According to LAK on r2SCAN geometries, an O atom (bonded to 2 In and 2 Zn; 3.19 Å from the defect) at interstitial H (charge -1; as a hydroxyl; nearest metals Zn at 2.5 Å, Ga at 2.8 Å, In at 2.9 Å, Zn at 3.0 Å and Ga at 3.1 Å) in non-crystalline InGaZnO4 formed by cooling at 270 kelvin per picosecond (remark: such values missed their lab check; a learned potential made the glass; metals trap two of the electrons, and in HSE06 such forms are almost never as stable as charge +1; includes a lasting rearrangement of the glass) has a quadrupole coupling C_Q of ¹⁷O of 1.47 MHz.

At the HSE06 ΔSCF on r2SCAN+rVV10 geometries level, an O atom (in C3H9O3Si; bonded to C and Si; accepting an H bond from O; one of 3 alike) of the adsorbed product of the step O-H* + SiPh(OMe)3 → O-Si(OMe)3* + C6H6 on α-cristobalite SiO2(101) with 4.9 single silanols per nm² (coverage 0.61 per nm²) (remark: not checked against measurements; the product may have lower forms) shows a core-level O 1s binding-energy shift (relative to O bonded to C and Si in gaseous SiPh(OMe)3) of 0.70 eV.

According to DFT-r2SCAN, Ti_{i} migration in gallium(III) nitride (GaN) (path: the lowest for long-range travel within one plane, charge +2) (remark: a change of spin could lower the barrier; the supercell may bias an open shell's anisotropy; not checked against measurements) has a slope of the migration barrier with tensile biaxial strain in the (001) plane of -73 meV/%, a slope of the migration barrier with tensile strain under uniaxial stress along [100] (minimum over orientations) of -93 meV/% and a slope of the migration barrier with tensile strain under uniaxial stress along [100] (maximum over orientations) of 48 meV/%.

At the r2SCAN+rVV10//rev-vdW-DF2 level, the reaction N2H4* → 2 NH2* on Ru(0001) precovered with 0.6 cymene per nm² (1.59 nm² cell, cymene: p-cymene) (remark: the same calculation in rev-vdW-DF2 missed its lab check on clean surfaces' barriers; any barrier to entering the layer is left out) shows an energy of the transition state relative to the gas-phase reactant of -1.23 eV.